{"formula": "tetragonal ZrSiO4", "sg": "P4/mmm", "xc": "PBE", "remark": "doubtful: it includes the strain energy of another functional's geometry", "ΔHf [eV/atom]": -2.27, "experiment": "ZrSiO4 (zircon, I41/amd): formation enthalpy = -2033.4 kJ/mol (298 K)"}